compound; symmetry; system; method; remark; formation enthalpy [eV/atom]
TiPt4Si3; Cmm2; -; GGA-PBEsol; doubtful: the cells may differ in a second way, such as a distortion that only some of them made, so their differences needn't come from the stated change; -0.6
RuSr2LiO6; I4/m; -; r2SCAN+rVV10; doubtful: it includes the strain energy of another functional's geometry; -2.1
In2Au2Mg3Ge2; Cm; -; DFT-LDA; doubtful: it includes the strain energy of another functional's geometry; -0.2
AgMn2Hf3; P4/mmm; -; WC; doubtful: it includes the strain energy of another functional's geometry; -0.2
FeSr2BaO5; Immm; -; HSE; doubtful: it includes the strain energy of another functional's geometry; -2.3
Mg2Cd4SeS4Te; Cm; -; PET-OMAD-S (machine-learned potential); -; -0.8
BiSnIn3; C2/m; -; r²SCAN; doubtful: it includes the strain energy of another functional's geometry; 0.1
Mo4Zr3HfSi4; Pm; -; r2SCAN+SOC; doubtful: it includes the strain energy of another functional's geometry; -0.8
B2PAs; I-42d; -; GGA-PBEsol; -; -0.2
HgTl2PbBr4; C2/m; -; GGA-PBEsol; -; -0.8
Pd8PtAs2; C2/m; -; GGA-PBEsol; -; -0.2
Pt6Y2P; R-3m; -; r²SCAN; -; -1.1
Nb2CuZn3; P63/mmc; -; r²SCAN; -; -0.2
Ca4H6BrCl; C2/m; -; PET-OMat-S (machine-learned potential); -; -1.0
Mo2W2NbS10; Cm; -; r2SCAN+D3(BJ); -; -1.1
CdCuSi2P4; I-4; -; GGA-PBEsol; -; -0.1
IrSb2; P2_1/c; -; TPSS; doubtful: it includes the strain energy of another functional's geometry; -0.3
In2Au5Pd; Pbam; -; r2SCAN+SOC; doubtful: it includes the strain energy of another functional's geometry; -0.2
HfSeTe; Cm; nanosheet, 1-layer; r2SCAN+D3(BJ); -; -1.2
In2CaTe4; I422; -; GAM; doubtful: it includes the strain energy of another functional's geometry; -0.4
Pt8Ge; I4/mmm; -; r2SCAN+SOC; doubtful: it includes the strain energy of another functional's geometry; -0.1
AlCuZn2Ca2; Cmcm; -; GGA-PBEsol; -; -0.3
AgLaCaTe3; P2_1/m; -; GGA-PBEsol; -; -1.2
Co4La2SiGeN2; Amm2; -; DFT-LDA; doubtful: it includes the strain energy of another functional's geometry; -0.9
GaRbF3; P-1; -; LAK; doubtful: it includes the strain energy of another functional's geometry; -2.9
Al4CaSrPo8; P422; -; r2SCAN+rVV10; -; -0.6
Au8CuSn2; C2/m; -; SG4; doubtful: it includes the strain energy of another functional's geometry; -0.1
Mg4TeS3; Amm2; -; GGA-PBEsol; -; -1.2
V2PtS6; C2/m; nanosheet, 1-layer; HSE06+D3(BJ); doubtful: it includes the strain energy of another functional's geometry; -0.7
Ni4Pt3PdCo; Fmm2; -; PET-OMat-S (machine-learned potential); -; 0.0
IrKS2; P-3m1; -; r²SCAN; -; -0.9
Sn2Pt3Pd5Zr8Ge2Si4; Cm; -; HSE; -; -1.0